DFT results

formula & case & functional & remark & E_seg relative to a substitutional site in bulk Cu (negative if bound) [eV] \\
\hline
fcc Cu symmetric tilt Σ5 (210)/[001] GB with V solute & solute swapped for a Cu atom 1.1 Å from the plane of the boundary, one per 0.86 nm² of boundary area & r2SCAN meta-GGA & this method missed its lab check & 0.16 \\